Computed values

When Nb6AlSn (Pm-3) is calculated with hybrid DFT (HSE06) (remark: doubtful: it includes the strain energy of another functional's geometry), the mixing energy relative to Nb3Al and Nb3Sn in the Pm-3n structure is 9.999 meV atom⁻¹.

We ran DFT (r2SCAN) on neutral interstitial O (O_i) in PtRuBaO6 (#149) (27-atom supercell) and found that its density of states within about 0.4 eV of the Fermi energy is 0.312 states/eV per atom, its DOS spin polarization near EF is 75.76 %, its net spin magnetization integrated over the cell is 6 Bohr magnetons and its maximum local spin moment is 1.450 Bohr magnetons.

When a Rb dopant on a Ba site (Rb_Ba) in PdGd2BaO5 (#127) (1 out of 4) is calculated with DFT (r2SCAN), the net spin magnetization integrated over the cell is 55 Bohr magnetons and the maximum local spin moment is 6.909 Bohr magnetons.

We ran PET-OMat-S (machine-learned potential) on a neutral Al-on-Ti antisite (Al_Ti) in Al2Mo5Ti (#115) (pure-element reservoirs, 32-atom supercell) and found that its formation energy E_f is 0.75 eV.

We ran hybrid DFT (HSE06) on the (010) Zr2S3 surface (#12) (10.7 Å thick layer) and found that its calculated bandgap is 0.00 eV.

We ran LAK on an In dopant on a Sn site (In_Sn) (site 3 of 3) in Sn5Se6 (#12) (20% In doping) and found that its density of states within about 0.4 eV of the Fermi energy is 0.309 states/eV per atom.

We ran DFT (PBEsol) on a neutral S-on-Se antisite in LiTlSSe (I212121) (32-atom cell, from the pure elements) and found that its formation energy E_f is -0.10 eV.

When the (100) Al4CuNiRu2 surface (#107) (6.0 Å thick layer) is calculated with SevenNet-0 (machine-learned potential), the γ_surf is 1.54 J/m^2.

We ran EAM (force field) on Fe4PdPt4 (I4/mmm) and found that its B0 is 220 GPa.

When the (110) surface of Pb4GeSe5 (I4) (13.4 Å film) is calculated with DFT (PBEsol), the electron affinity (EA) is 3.59 eV.

When Ir2NiV3 (#12) is calculated with DFT (r2SCAN), the density of states within about 0.4 eV of the Fermi energy is 0.874 states/eV per atom and the mixing energy relative to VIr and VNi in the P4/mmm structure is -36.10 meV atom⁻¹.

We ran PET-OMat-S (machine-learned potential) on Y4Co2In3Ga (Cm) and found that its elastic Debye temperature θD is 226.9 K.